Calculated properties

r2SCAN run on ZnSiP1.781As0.219 (#122), chemically disordered alloy finished: mean atomic volume = 19.2 A^3/atom
HSE06 run on YMgScSe4 (#74), (001)-oriented surface, outermost layer half a layer of Mg, subsurface 2 Se, from the bulk band edges finished: ionisation energy = 5.73 eV
r²SCAN+rVV10 run on Cd8Te7Se (#216), (210)-oriented surface, outermost layer 2 Cd (out of 3 Cd), subsurface Te3Se, from the bulk band edges finished: ionisation energy = 5.65 eV
r2SCAN run on A15 wolfram, (111)-oriented surface, outermost layer half a layer of W, subsurface 3 W finished: isotropic surface stress f (tensile positive) = 3.7 N/m
HSE06 run on α-quartz GeO2 (P3121), Hf on Ge's site next to Si on Ge's site finished: binding energy Eb for Fermi level at the host's own trapped hole's level (isolated defects minus complex) = 0.03 eV, binding energy Eb for EF = Ev + Eg/2 (isolated defects minus complex) = 0.08 eV, binding energy Eb for n-type limit, EF = Ec (isolated defects minus complex) = 0.08 eV, binding energy Eb for neutral defects (isolated defects minus complex) = 0.08 eV
HSE06 run on wurtzite cadmium(II) sulfide (#186), H at an interstitial site (H(i)) (remark: further charges may be stable) finished: ε(-1/+1) − Ev = 2.14 eV, Ec − ε(-1/+1) = 0.09 eV
r²SCAN with HSE06 band edges run on Zn3WN4 (Pmn21), W vacancy, in equilibrium with the phases into which the crystal would decompose (remark: further charges may be stable) finished: formation energy in the -2 charge state with the Fermi level at the valence band maximum = 12.85 eV, formation energy in the -3 charge state with the Fermi level at the valence band maximum = 16.63 eV, formation energy in the -4 charge state with the Fermi level at the valence band maximum = 20.45 eV, formation energy in the -5 charge state with the Fermi level at the valence band maximum = 24.32 eV, formation energy in the -6 charge state with the Fermi level at the valence band maximum = 28.44 eV
HSE06 run on baryte (barium sulphate), (001)-oriented surface, outermost layer O, subsurface O and Ba, from the bulk band edges finished: ionisation energy = 8.12 eV